First-principles data

With r2SCAN, we obtain for the (110) facet of Au5Ca (space group F-43m) (top layer CaAu3, then 2 Au) a work function Φ of 3.64 eV.

Calculations on dysprosium replacing zinc in B3O9RbZn4 (space group P2/c) (4g position, fractional coordinates 0.21, 0.33, 0.56, growth environment where the defect forms most readily) with r2SCAN with HSE06 band edges yield a defect formation enthalpy with the Fermi energy at midgap of 0.95 eV.

With HSE06, we obtain for the (103) facet of AgCuGeHgS4 (space group I-4) (top layer S, then Ge, from the bulk band edges) an electron affinity χ of 4.94 eV.

Calculations on fluorine replacing tellurium in Cd3MgTe4 (space group P-43m) with r2SCAN+rVV10 with HSE06 band edges yield a zero-phonon energy for electron capture at a centre of charge 0 of 1.03 eV, a reorganisation energy λ for electron capture by a centre of charge 0 of 0.83 eV, an avg. phonon energy (e⁻ capture at q = 0) of 13 meV, a HR factor S, lower limit (e⁻ capture, charge state 0) of 62.9 and a classical electron capture barrier for charge state 0 of 0.01 eV.

With r2SCAN+rVV10, we obtain for a self-trapped hole in Zn2TeSe (space group P-4m2) (remark: no self-trapped carrier was found) a polaron self-trapping energy of 0.00 eV.

With r2SCAN, we obtain for the (010) facet of CuDy2O14S2Te2 (space group P-1) (top layer O, then O and Te) (remark: 4f levels left out) a direction-averaged surface stress (tensile positive) of 0.1 N/m.

With r2SCAN with HSE06 band edges, we obtain for antisite zinc on the tungsten sublattice in wurtzite-derived N4WZn3 a double donor level (2+/1+) above Ev of 1.51 eV, a double donor level (2+/1+) below Ec of 2.33 eV, a triple acceptor level (2-/3-) above Ev of 2.34 eV, a triple acceptor level (2-/3-) below Ec of 1.51 eV, a transition level (3-/4-) above Ev of 2.88 eV and a transition level (3-/4-) below Ec of 0.97 eV.

Calculations on tungsten replacing carbon in 4H-CSi (space group P63mc) (2b site (1/3, 2/3, 0.44)) with DD-RSH-CAM (remark: further charges may be stable) yield an acceptor level (0/1-) above Ev of 3.13 eV and an acceptor level (0/1-) below Ec of 0.23 eV.

With r2SCAN+rVV10, we obtain for AsGe (space group R3m) a heat of formation of -0.04 eV per atom.

Calculations on a neutral germanium monovacancy in pyrite-type GeN2 (germanium chemical potential at its upper limit) with r2SCAN yield a defect formation energy without geometry optimisation of 7.36 eV.

Calculations on O on Sb's site in MgAgSb (space group I-4c2) (in the growth that favours it most) with r2SCAN with HSE06 band edges yield a defect formation energy at the valence band maximum (q = -1) of 2.54 eV.

Calculations on the (100) facet of Al4La2O9 (space group Pbam) (top layer La (out of LaAlO2), then AlO2 (out of LaAlO2) and 2 O) with r2SCAN yield an outward displacement of the outermost La atoms relative to the slab centre of -0.12 angstrom.

Calculations on bromine replacing sulfur in P6S18Zn4 (space group C2/m) (8j, frac. coords. 0.08 0.35 0.34) with HSE06 yield a donor level (1+/0) above Ev of 1.60 eV, a donor level (1+/0) below Ec of 1.17 eV, an acceptor level (0/1-) above Ev of 1.70 eV and an acceptor level (0/1-) below Ec of 1.07 eV.

Calculations on the (10-10) facet of InPtTh (space group P-62m) (top layer Th, then Pt) with r2SCAN yield a surface energy per unit area of 1.47 J m-2.

With r2SCAN+rVV10 with HSE06 band edges, we obtain for fluorine replacing sulfur in Mg4SSe3 (space group Pmn21) a free-to-bound emission linewidth at 300 K (hole capture in charge state 0) of 0.54 eV.

Calculations on interstitial hydrogen in GaInO4Zn (space group Cmcm) (at the chemical potential limit most favorable to the defect) with r2SCAN with HSE06 band edges yield a defect formation energy at the valence band maximum (q = +1) of -2.10 eV and a defect formation energy at the valence band maximum (q = 0) of 0.62 eV.

With r2SCAN with HSE06 band edges, we obtain for erbium replacing lithium in F6GaK2Li (space group Fm-3m) (at the chemical potential limit most favorable to the defect) a defect formation energy at the valence band maximum (q = +2) of -8.64 eV and a defect formation energy at the valence band maximum (q = 0) of 6.26 eV.

Calculations on a neutral Ir vacancy in Ca5Ir (space group Pnma) (Ir-rich) with r2SCAN yield a defect formation energy without geometry optimisation of 2.04 eV and a change in total magnetic moment of 0.0 μB.

With DD-RSH-CAM, we obtain for a selenium monovacancy in Al3CuP2Se2 (space group P-4m2) a transition level (2+/0) above Ev of 0.84 eV, a transition level (2+/0) below Ec of 1.56 eV, an acceptor level (0/1-) above Ev of 1.43 eV, an acceptor level (0/1-) below Ec of 0.96 eV, a double acceptor level (1-/2-) above Ev of 2.15 eV and a double acceptor level (1-/2-) below Ec of 0.25 eV.

Calculations on a random alloy of In3Te2Se2 (space group R-3m) with r2SCAN+rVV10 yield a mean nearest-neighbor In–Te bond distance of 3.00 angstrom and a mean nearest-neighbor In–Se bond distance of 2.88 angstrom.

With r2SCAN+rVV10, we obtain for the (001) facet of CaSnSr2Te4 (space group P2/m) (top layer a half layer of SrSn, then 2 Te) an outward displacement of the outermost Sr atoms relative to the slab centre of -0.40 angstrom and an outward displacement of the outermost Sn atoms relative to the slab centre of -0.47 angstrom.

Calculations on niobium replacing thorium in ekanite (Ca2O20Si8Th) with r2SCAN with HSE06 band edges yield an emission bandwidth at 300 K for electron capture by a center of charge +1 of 0.73 eV.

Calculations on the (001) facet of Al5Co6Mn (space group Cmmm) (top layer 3 Co, then 3 Al) with r2SCAN yield a work function Φ of 4.47 eV.

With r2SCAN with HSE06 band edges, we obtain for nitrogen replacing sulfur in P2S8Zn3 (space group P-4n2) (8i site at (0.02, 0.75, 0.86)) (remark: further charges may be stable) an acceptor level (0/1-) above Ev of 0.91 eV and an acceptor level (0/1-) below Ec of 2.54 eV.

With HSE06, we obtain for the (110) surface of Co2(OH)3Cl (space group C2/m) (ending in half a plane of Co over H, from the bulk band edges) an ionization energy of 7.13 eV.

With r2SCAN, we obtain for the (010) facet of AsCaNaO4 (space group Pnma) (top layer a half layer of Na, then O) a surface energy per unit area of 0.73 J m-2.

Calculations on the (100) facet of MoO6Sr2Ti (space group C2/m) (top layer 2 O, then Sr2TiMoO2, from the bulk band edges) with r2SCAN+U yield an electron affinity χ of 4.30 eV.

With r2SCAN+rVV10 with HSE06 band edges, we obtain for Zr on Y's site in Y4GeTe4 (space group C2/m) (site 4i at 0.41 0 0.09) a donor level (1+/0) above Ev of 0.17 eV and a donor level (1+/0) below Ec of 0.01 eV.

With r2SCAN+rVV10, we obtain for FeTe2W (space group P3m1) a heat of formation of 0.08 eV per atom.

With CCSD(T) embedded in RPA+, we obtain for interstitial carbon diffusion in zinc-blende AlAs (net charge 0, unpaired electrons: 2) (remark: The search reached its limit of time before it had tried every likely hop, so a lower path is likelier than usual; If the spin changes on the way, to 0 unpaired electrons, the barrier in r2SCAN could be as low as 0.93 eV; If the spin changes on the way, to 0 unpaired electrons, the barrier in HSE06 could be as low as 0.80 eV) a three-dimensional diffusion barrier of 1.48 eV.

With r2SCAN, we obtain for the (11-1) surface of KSi2P3 (space group C2/c) (ending in 2 P over Si and 2 P, from the bulk band edges) an electron affinity χ of 3.46 eV.

Calculations on antisite sulfur on the fluorine sublattice in FSTb (space group P4/nmm) with r2SCAN with HSE06 band edges (remark: 4f levels left out) yield a donor level (1+/0) above Ev of 0.88 eV, a donor level (1+/0) below Ec of 1.30 eV, an acceptor level (0/1-) above Ev of 0.89 eV and an acceptor level (0/1-) below Ec of 1.28 eV.